According to r²SCAN+rVV10, GeSb6S10 (No. 166) has a volume per atom of 23.7 A^3/atom.